According to PET-OMat-S (machine-learned potential), PbZn5S6 in P3m1 has a volume per atom of 22.2 A^3/atom.
According to LDA, HfTi2VO8 in Cmmm (-0.8% biaxial strain in the (010) plane) has a longest V–neighbour distance in the first coordination sphere of 1.954 angstrom and a strain perpendicular to the (010) plane of 0.277 %.